DFT results

Calculations on Sr2PdPtBi2 (space group Pc, monoclinic) with HSE06 yield a lowest optical phonon frequency at Γ (imaginary shown as negative) of 31.12 1/cm.

Calculations on Y2Hf2GeSi (space group P4mm, tetragonal) with r2SCAN (remark: doubtful) yield an in-plane Drude plasma frequency of 3.216 eV.

With GW (G0W0@HSE06), we obtain for BaZrAs2O8 (space group C2/m, monoclinic) (keeping the BaTiAs2O8 lattice) a theoretical Eg of 7.22 eV.

Calculations on Mn3Ni (space group Pm-3m, cubic) with r2SCAN (remark: doubtful: a missing or small moment may come from starting with too little spin, or none) yield a volume of 10.4 Å³/atom.

With PET-OMat-S (machine-learned potential), we obtain for ZrNi4Ga (space group F-43m, cubic) a volume of 13.0 Å³/atom.

With r2SCAN, we obtain for NaBaLaI6 (space group P3, trigonal) a formation enthalpy of -1.95 eV/atom.

With PBEsol, we obtain for CsIF6 (space group R-3, rhombohedral) ((10-10)-plane biaxial strain: +2%) a lowest optical phonon frequency at Γ (imaginary shown as negative) of 19.27 1/cm, an average ε∞ of 2.303 and a direction-averaged n(0) of 1.518.

Calculations on MgHg2Zn3Te6 (space group P3m1) (-3.6% uniaxial strain along [0001]) with BLYP+U (remark: doubtful: the gap is so narrow that the bands may be crossed or inverted) yield a theoretical Eg of 0.12 eV.

Calculations on SnO2 (space group P42/nmc) with BEEF-vdW yield a theoretical Eg of 0.75 eV. When SnO2 (P42/mnm) is measured, the band gap is 3.6 eV (n-type).

With PBEsol, we obtain for Sc6Al2CO (space group Fm-3m, cubic) a lowest optical phonon frequency at Γ (imaginary shown as negative) of 114.5 1/cm, a λep of 0.179 and a mean free path of electrons at 300 K of 9.222 nm.

With PBEsol, we obtain for GaAlAsSb (space group P3m1, trigonal) ((0001)-plane biaxial strain: -3.6%) a volume of 24.2 Å³/atom.

Calculations on Zr2TiCo6Sn3 (space group Immm, orthorhombic) with PBEsol yield a B0 of 177 GPa.

Calculations on BaCa2I6 (space group R-3m, rhombohedral) with rVV10 yield a theoretical Eg of 2.76 eV.

With PET-OMat-S (machine-learned potential), we obtain for HfTi2Ag3 (space group P4/mmm, tetragonal) a formation enthalpy of 0.08 eV/atom.

With r2SCAN, we obtain for HgCd2S2Se (space group I-4m2) a me* of 0.08 mₑ.

Calculations on Ta3Si (space group I4/mmm) (on the lattice of Zr3Si) with PBEsol yield a density of states within about 0.2 eV of the Fermi energy of 1.356 states/eV per atom, a mean Fermi speed of 2.222 10⁵ m/s, an unscreened plasma energy averaged over polarisation directions of 3.937 eV, an in-plane Drude plasma frequency of 4.200 eV, an intraband plasma frequency ωp (E ∥ c) of 3.350 eV and an orientationally averaged ρλ figure of merit of 10.03 10⁻¹⁶ Ω m².

Calculations on MgAl2Te4 (space group I-4) with PBEsol yield a B0 of 29 GPa.

With SOGGA11, we obtain for Nb2O5 (space group C2/m, monoclinic) (uniaxial strain ∥ [100]: +1.6%) (remark: doubtful: it relaxed to a cell whose proportions differ from the given one's by over 8%) a static εr of 55.7. In the lab, unstrained Nb2O5 (amorphous) shows a static permittivity of 41.4 (ac value).

With PBEsol, we obtain for Sn3Ge2Si (space group Imm2, orthorhombic) a lowest optical phonon frequency at Γ (imaginary shown as negative) of 53.50 1/cm, a Tr(κL)/3 at 300 K of 17.43 W/(m K) and an average lattice thermal conductivity of the isotopically pure crystal at 300 K of 18.89 W/(m K).

With PBEsol, we obtain for B7N6P (space group R3m) a formation enthalpy of -0.97 eV/atom.

Calculations on Pt3Au2 (space group P-3m1) with MS0 yield a formation enthalpy of 0.07 eV/atom.

With BEEF-vdW, we obtain for hexagonal Ni3Sn a density of states within about 0.2 eV of the Fermi energy of 0.624 states/eV per atom.

With MACE-MPA-0 (machine-learned potential), we obtain for Ba2PtO4 (space group Cmmm) a lowest optical phonon frequency at Γ (imaginary shown as negative) of 66.49 1/cm.

Calculations on Ge3C (space group C2/m, monoclinic) with r2SCAN+D3(BJ) yield a theoretical Eg of 0.00 eV.